First-principles data

* alpha-cristobalite SiO$_2$ (101) surface carrying 4.9 × 10¹⁴ single silanols/cm², band of the twist of CH2 bonded to C and O (the lower in wavenumber of 2 such; one mode per cell) at the reacting site after the step O-HfCl3* + glycol → O-HfCl2(OCH2CH2OH)* + HCl (earlier: HfCl4 binds at O-H and loses Cl as HCl), computational cell 1.6 nm² in area: rev-vdW-DF2 (remark: not checked against measurements; the product may have lower forms) infrared intensity (per cell, field normal to the surface) 0.1 km/mol
* β-Si$_3$N$_4$(0001) (NH$_2$: 6.0 nm⁻², NH: 6.0 nm⁻²), band of the rock of CH2 bonded to C and Ru (mixed with the rock of CH3 bonded to C; twist of CH2 bonded to C and Ru; one mode per cell) at the reacting site after the step Ru(dmbd)(CO)3 → Ru(dmbd)(CO)2* + CO (dmbd = 2,3-dimethylbutadiene), computational cell 1.5 nm² in area: r2SCAN+rVV10 (remark: not checked against measurements; the product may have lower forms) infrared intensity (per cell, field normal to the surface) 2.4 km/mol
* hydroxyl-covered (0001) face of alpha-Al$_2$O$_3$ with 15.3 bridged OH groups/nm², band of the torsion of CH3 bonded to Si (mixed with the skeletal bend at OH bonded to two Al; 3 modes per cell) at the reacting site before the step O-SiMe3* + ZnEt2 → O-ZnEt* + SiMe3Et (earlier: SiMe3(NMe2) binds at O-H and loses NMe2 as HNMe2), computational cell 1.4 nm² in area: rev-vdW-DF2 (remark: not checked against measurements; less sure, as it couples to atoms that were held) infrared intensity (per cell, field normal to the surface) 7.8 km/mol
* HfO$_2$(001) (monoclinic, hydroxylated, 7.6 bridging OH/nm²), band of the O-H stretch of OH bonded to two Hf (the lower in wavenumber of 2 such; one mode per cell) at the reacting site after the step O-H* + O-MoO2Cl* → (O)2MoO2* + HCl (earlier: MoO2Cl2 binds at O-H and loses Cl as HCl), computational cell 1.1 nm² in area: DFT (PBEsol) (remark: not checked against measurements; the product may have lower forms) infrared intensity (per cell, field normal to the surface) 7.6 km/mol
* clean W(110) surface, band of the C-C stretch of CH bonded to two C and W (the 2nd highest in wavenumber of 3 such; one mode per cell) at the reacting site after the step aniline → NHPh* + H* (aniline dissociates at a bond to H), computational cell 1.1 nm² in area: rev-vdW-DF2 (remark: not checked against measurements; the product may have lower forms) infrared intensity (per cell, field normal to the surface) 0.1 km/mol
* (NH$_2$ + H)/Si(100)-(2×1) with one pair on every dimer and all pairs oriented alike along the row, band of the Si-N stretch of NH2 bonded to Si (2 modes per cell) at the reacting site after the step N-H* + HfCl4 → N-HfCl3* + HCl, computational cell 1.2 nm² in area: DFT (PBEsol) (remark: not checked against measurements; the product may have lower forms; rough, from few k-points) infrared intensity (per cell, summed over both in-plane directions) 13 km/mol
* (10-10) face of AlN whose topmost Al atoms each carry one NH$_2$ and whose topmost N atoms each carry one H, band of the antisymmetric N-H stretch of weakly hydrogen-bonded NH2 bonded to Al (3 modes per cell) at the reacting site before the step N-H* + Hf(NEtMe)4 → N-Hf(NEtMe)3* + HNEtMe, computational cell 0.9 nm² in area: r2SCAN+rVV10 (remark: not checked against measurements) infrared intensity (per cell, field normal to the surface) 0.9 km/mol
* clean Ru(0001) surface, band of the rock of CH3 bonded to N (the highest in wavenumber of 3 such; one mode per cell) at the reacting site after the step SiMe3* → SiMe2* + Me* (earlier: SiMe3(NMe2) dissociates at its bond to NMe2), computational cell 1.0 nm² in area: r2SCAN+rVV10 (remark: not checked against measurements; the product may have lower forms) infrared intensity (per cell, field normal to the surface) 2.4 km/mol
* clean Mo(110) surface, band of the C-H stretch of CH3 bonded to Al and Mo (the higher in wavenumber of 2 such; one mode per cell) at the reacting site after the step AlMe3 → AlMe2* + Me*, computational cell 1.1 nm² in area: r2SCAN+rVV10 (remark: not checked against measurements; the product may have lower forms) infrared intensity (per cell, field normal to the surface) 3.6 km/mol
* amorphous InGaZnO4 with 6.9 OH per nm², band of the bend of OH bonded to Ga (the higher in wavenumber of 2 such; one mode per cell) at the reacting site before the step O-HfCl3* + H2O → O-HfCl2(OH)* + HCl (earlier: HfCl4 binds at O-H and loses Cl as HCl), 1.2 nm² cell: rev-vdW-DF2 (remark: not checked against measurements; one small patch, and a learned potential made the glass; other bonds also changed, which the equation doesn't show) infrared intensity (per cell, field normal to the surface) 13 km/mol
* clean InP(110) slab, band of the In-N stretch of N bonded to two C and In (mixed with the skeletal bend at N bonded to two C and In; one mode per cell) at the reacting site after the step SiMe3(NMe2) → SiMe3* + NMe2*, computational cell 1.5 nm² in area: DFT (PBEsol) (remark: not checked against measurements; the product may have lower forms) infrared intensity (per cell, field normal to the surface) 1.7 km/mol
* bare Ir(111), band of the Ir-O stretch of O bonded to Ir and Mo (2 modes per cell) at the reacting site after the step MoO2Cl2 → MoO2Cl* + Cl*, 1.0 nm² cell: rev-vdW-DF2 (remark: not checked against measurements; the product may have lower forms) infrared intensity (per cell, field normal to the surface) 2.3 km/mol
* clean GaN(10-10) slab, band of the Ga-Cl stretch of Cl bonded to Ga (one mode per cell) at the reacting site after the step MoO2Cl2 → MoO2Cl* + Cl*, computational cell 1.0 nm² in area: DFT (PBEsol) (remark: not checked against measurements; the product may have lower forms; rough, from few k-points) infrared intensity (per cell, summed over both in-plane directions) 23 km/mol
* adsorbate-free (-111) face of monoclinic-phase ZrO$_2$, band of the antisymmetric C-H stretch of CH3 bonded to Si (6 modes per cell) at the reacting site after the step SiMe3(NMe2) → SiMe3* + NMe2*, computational cell 1.3 nm² in area: DFT (PBEsol) (remark: not checked against measurements; the product may have lower forms) infrared intensity (per cell, field normal to the surface) 12 km/mol
* clean Co(0001) surface, band of the Mo-Cl stretch of Cl bonded to Mo (one mode per cell) at the reacting site after the step MoO2Cl2 → MoO2Cl* + Cl*, computational cell 0.8 nm² in area: rev-vdW-DF2 (remark: not checked against measurements; the product may have lower forms) infrared intensity (per cell, field normal to the surface) 27 km/mol
* hydroxylated MgO(111) with 13.1 bridging OH groups per nm², band of the Hf-O stretch of O bonded to Hf and three Mg (mixed with the Mg-O stretch of O bonded to Hf and three Mg; skeletal bend at Mg bonded to six O; one mode per cell) at the reacting site after the step O-H* + HfCl4 → O-HfCl3* + HCl, computational cell 0.9 nm² in area: DFT (PBEsol) (remark: not checked against measurements; the product may have lower forms; rough, from few k-points) infrared intensity (per cell, summed over both in-plane directions) 450 km/mol
* clean (001) surface of Si$_{0.75}$Ge$_{0.25}$, 2×1-reconstructed, band of the bend of SiH bonded to two Cl and Si (the higher in wavenumber of 2 such; one mode per cell) at the reacting site after the step SiH2Cl2(g) → SiHCl2* + H* (at the two atoms of one dimer (bare Si and bare Si)), computational cell 2.4 nm² in area: DFT (PBEsol) (remark: not checked against measurements; the product may have lower forms) infrared intensity (per cell, field normal to the surface) 0.2 km/mol